{"compound": "C₁₅H₇F₃N₂OS", "space_group": "P-1", "method": "r2SCAN+rVV10", "mean Bader charge (C) [e]": 0.32, "mean Bader charge (H) [e]": 0.10, "mean Bader charge (O) [e]": -1.18, "mean Bader charge (N) [e]": -1.26, "mean Bader charge (S) [e]": 0.15, "mean Bader charge (F) [e]": -0.67}
{"compound": "K₃La₂CeSe₆", "space_group": "C2/m", "method": "r2SCAN+rVV10", "energy above hull [meV/atom]": 0.0, "cohesive energy [eV/atom]": 4.72, "density [g/cm³]": 4.42}
{"compound": "Ca₂Sb₂O₆(O₂)", "space_group": "P-1", "method": "r²SCAN", "field gradient Vzz (Ca) [×10²¹ V/m²]": -1.50, "field gradient's asymmetry (Ca)": 0.91, "quadrupole coupling size (Ca) [MHz]": 1.48, "highest NQR line (Ca) [MHz]": 0.290, "field gradient Vzz (Sb) [×10²¹ V/m²]": -11.7, "field gradient's asymmetry (Sb)": 0.45}
{"compound": "Ag₅Au₆In", "space_group": "Immm", "method": "r²SCAN", "field gradient Vzz (In) [×10²¹ V/m²]": 2.20, "field gradient's asymmetry (In)": 0.89, "quadrupole coupling size (In) [MHz]": 41.0, "highest NQR line (In) [MHz]": 6.37}
{"compound": "AgSe₄", "space_group": "P2₁/c", "method": "r2SCAN+rVV10", "resistivity times mean free path along worst axis [×10⁻¹⁶ Ω m²]": 74.9}
{"compound": "BaLaCuTeSe2", "space_group": "Pnma", "method": "r2SCAN+rVV10", "band centre from the valence band top (filled shells, Se 4p) [eV]": -2.74}
{"compound": "CsV(SO₄)₂", "space_group": "P-3", "method": "r2SCAN+U", "Curie temperature [K]": 2.1, "mean field temperature [K]": 4.4, "Curie Weiss temperature [K]": 4.4, "magnon bandwidth [meV]": 1.7}
{"compound": "Rb₃U₃TiS₈", "space_group": "R-3m", "method": "r2SCAN+rVV10", "net magnetic moment [μB per atom]": 0.6}
{"compound": "Ti2RhSn", "space_group": "P4/mmm", "method": "r²SCAN", "states at the Fermi level [per eV per atom]": 0.59}
{"compound": "BaNbF7", "space_group": "Pa-3", "method": "r²SCAN", "mean Bader charge (Ba) [e]": 1.79, "mean Bader charge (Nb) [e]": 3.15, "mean Bader charge (F) [e]": -0.71}
{"compound": "Ti₂FeIr₂AgAl₂", "space_group": "P-4m2", "method": "r²SCAN", "nearest neighbours (Ti–Fe) [Å]": 2.60, "nearest neighbours (Ti–Ir) [Å]": 2.60, "nearest neighbours (Fe–Al) [Å]": 2.62, "nearest neighbours (Ir–Al) [Å]": 2.62, "nearest neighbours (Ag–Al) [Å]": 2.68}
{"compound": "Zr₂Mn₄Al₃C₃", "space_group": "C2/c", "method": "r²SCAN", "states at the Fermi level [per eV per atom]": 0.35}
{"compound": "BaMgIn₂Al", "space_group": "I-4m2", "method": "r²SCAN", "permittivity at 633 nm (ε1)": -0.16, "permittivity at 633 nm (ε2)": 26}
{"compound": "HoIrGe", "space_group": "Pnma", "method": "r²SCAN", "states at the Fermi level [per eV per atom]": 0.31}
{"compound": "BaAu₁₀Sb", "space_group": "Pmmm", "method": "r²SCAN", "reflectance (450 nm) [%]": 49, "reflectance (550 nm) [%]": 56, "reflectance (633 nm) [%]": 60, "reflectance (650 nm) [%]": 61}
{"compound": "Fe₃IrPd₁₂", "space_group": "P4/mmm", "method": "r²SCAN", "theoretical band gap [eV]": 0.0}